[WC] cobalt silicide (Co₃Si) (Pmmn), (100) slab, 7.9 Å thick: work function = 5.00 eV
[optB88-vdW] Sr3Cu2Ga7 (C2/m), (100) surface, 13.7 Å film: work function = 2.83 eV
[HISS] Hf2PdCu (P4/mmm), (110) surface, 4.6 Å film: work function = 4.10 eV
[r²SCAN] ordered Sr₀.₂₅Ca₀.₇₅Cu (P3m1), (11-20) slab, 10.4 Å thick: work function = 2.97 eV
[BEEF-vdW] intermetallic TaRu₂In (Fm-3m), (110) slab, 4.5 Å thick: work function = 4.77 eV
[HSE03] CaZrIr2 (P4/mmm), (110) surface, 11.4 Å film: work function = 3.70 eV
[r²SCAN] Ag₂SbTe₂Se (Cmc2₁), (010) slab, 10.8 Å thick: work function = 4.91 eV
[r²SCAN] zirconium molybdenum silicide (Zr₂MoSi₆) (C222), (001) slab, 6.7 Å thick: work function = 3.36 eV
[r2SCAN+rVV10] Hf4NiSn (P4/mcc), (101) surface, 8.4 Å film: work function = 3.81 eV
[HSE12s] intermetallic Nb₂Pt, (101)-oriented slab, ≈12 Å thick, Nb → Hf substitution at the outermost Nb sites: work function = 4.01 eV
[r²SCAN] MgNiIn (Pnma), (100) surface, 4.3 Å film: work function = 3.58 eV
[r2SCAN+rVV10] Ni6In2C (Fm-3m), (111) surface, 13.0 Å film: work function = 4.89 eV
[PBEsol] europium iron oxide (EuFeO₃) (Pnma), (100) slab, 5.3 Å thick (remark: not the ground state): work function = 4.65 eV
[GAM] Cr4N (Fdd2), (010) surface, 9.2 Å film: work function = 3.67 eV
[PBEsol] intermetallic Ti₃Ni (Cmcm), (001) slab, 4.1 Å thick: work function = 4.01 eV
[PBEsol] intermetallic Nb₅VW₄ (P4/mmm), (101) slab, 9.4 Å thick: work function = 3.93 eV
[r²SCAN] FeNiSe4 (P21/c), (010) surface, 11.6 Å film (remark: doubtful): work function = 4.85 eV
[HSE06] intermetallic CuZn₂Al, (100)-oriented slab, film thickness ~9 Å, plane indexed on the ordered lattice, Ga replacing the outermost Al atoms: work function = 4.45 eV
[r²SCAN] Zr2RuZn (P4/mmm), (110) surface, 11.5 Å film: work function = 4.09 eV
[r²SCAN] palladium telluride (Pd₃Te), (110)-oriented slab, slab thickness of about 14 Å: work function = 4.56 eV
[HLE17] intermetallic Pt₈Ag (I4/mmm), (100) slab, 20.2 Å thick: work function = 6.18 eV
[PBEsol] intermetallic FePt₂Ni₆ (C2/m), (001) slab, 7.2 Å thick: work function = 5.06 eV
[HSE06] Ba2MgAu6Al, (11-20) film, about 10 Å thick (on the ordered crystal's own axes), with Cu for the outermost Au: work function = 3.70 eV
[HSE06] intermetallic La₃Co₃Bi (P6₃/m), (0001) slab, 10.6 Å thick: work function = 2.75 eV
[PBEsol] intermetallic Sr₂PdIn₂Sn₄ (I4/mmm), (101) slab, 22.7 Å thick: work function = 3.80 eV
[PBEsol] MnCo4Ni4 (I4/mmm), (100) surface, 7.4 Å film: work function = 4.57 eV
[r²SCAN] titanium copper gallium nitride (Ti₄CuGaN₂) (P-6m2), (11-20) slab, 7.4 Å thick: work function = 3.13 eV
[r²SCAN] intermetallic ZrRh₅Al₄, (101)-oriented slab, thickness ≈ 9 Å, indices referred to the ordered cell: work function = 3.86 eV
[HSE06] intermetallic ScPdAu₄, (010)-oriented slab, film thickness ~9 Å, plane indexed on the ordered lattice, Cu replacing the outermost Au atoms: work function = 4.44 eV
[r²SCAN] intermetallic In₄Sn (P4/nbm), (100) slab, 12.9 Å thick (remark: doubtful): work function = 4.14 eV
[HSE06] intermetallic Y₃AgZn₂ (P4/mmm), (101) slab, 13.4 Å thick: work function = 3.37 eV
[PBEsol] intermetallic ZrPt₈ (I4/mmm), (110) slab, 11.9 Å thick: work function = 5.47 eV